Crystal & Symmetry & Method & Electric field gradient (EFG) V$_{zz}$ at gold nuclei [×10²¹ V/m²] & Electric field gradient asymmetry η at the gold nucleus & Modulus of the gold nuclear quadrupole coupling e²Qq/h [MHz] & Au NQR frequency ν$_{NQR}$ (highest line) [MHz] \\
\hline
francium gold plutonium selenide FrAuPuSe$_{3}$ & Cmcm & r²SCAN+rVV10 & -11.5 & 0.12 & 153 & 76.5 \\